First-principles data

We ran WC on the (11-20) surface plane of ordered Cd0.5Zn0.5S (space group P3m1) (7.9 Å film) (remark: doubtful: it includes the strain energy of another functional's geometry) and found that its surface energy is 0.35 J/m2.
We ran PBE on the (10-10) surface plane of anti-CdI2-type Ti2O (15.5 Å film) and found that its surface energy is 2.61 J/m2.
We ran PBEsol on the (0 0 1) surface plane of CaSeO4 (space group I41/a) (5.8 Å film) and found that its mean distance to the nearest neighbour is 1.777 Å, its distance between the film's outermost nuclei is 4.764 Å and its shortest distance between two atoms is 1.652 Å.
When SnPbI4 (space group P2/m) is calculated with HSE06+D3(BJ), the calculated band gap is 2.53 eV.
When a (0001)-oriented film of NbC (about 9 Å thick, with Ta for the outermost Nb) is calculated with WC, the calculated band gap is 0.00 eV.
When a neutral missing Hf atom in cubic SrHfO3 (40-atom cell) is calculated with LDA, the calculated widest gap near the Fermi level is 3.563 eV and the calculated gap between filled and empty levels is 0.000 eV. Measurements on undoped SrHfO3 (cubic perovskite, Pm-3m) find a band gap of 6.1 eV.
We ran PBEsol on TiCuAl3 (space group P3m1) and found that its lattice constant a is 4.164 Å, its lattice constant c is 5.425 Å, its density is 3.921 g/cm³, its mean distance to the nearest neighbour is 2.568 Å and its shortest distance between two atoms is 2.423 Å.
We ran PBE on the (010) surface of Pd2Pt4Ge3 (space group Amm2) (17.3 Å film) and found that its work function is 4.78 eV.
We ran MACE-MPA-0 (machine-learned potential) on the (1 1 0) surface plane of FeCoPt2 (space group Pmmm) (8.7 Å film) and found that its surface energy is 1.77 J/m2.
We ran BLYP on the (0 0 1) surface plane of GeSi2 (space group C2/c) (6.5 Å film, hydrogen-capped) and found that its electron affinity is 3.31 eV.
When neutral Se on the Pt site in ZrPtSe3Te (space group P3m1) (24-atom cell) is calculated with r2SCAN+D3(BJ), the mean outward shift of the defect site's first shell of neighbours is 0.150 Å and the largest shift of a host atom is 0.199 Å.
We ran PBEsol on the (11-20) surface of CdMnSeTe (space group R3m) (8.7 Å film) (remark: not the ground state) and found that its electron affinity is 4.45 eV.
When the (1 1 0) surface plane of AgCd (space group Pm-3m) (14.1 Å film) is calculated with PBEsol (remark: doubtful), the density of states within about 0.2 eV of the Fermi level is 0.297 states/eV per atom.
We ran rev-vdW-DF2 on substitutional Sb on the S site in Pt3S2Se4 (space group C2/m) (1 in 6) (remark: doubtful: it includes the strain energy of another functional's geometry) and found that its substitution energy is 0.58 eV.
When the (1 1 0) surface plane of ordered Mg0.8Zn0.2O (space group I4/mmm) (4.2 Å film) is calculated with revPBE+D3(BJ), the electron affinity is 1.77 eV.
When the (0001) surface plane of ReRu3 (space group P63/mmc) (8.6 Å film) is calculated with optB88-vdW, the density of states within about 0.2 eV of the Fermi level is 1.188 states/eV per atom.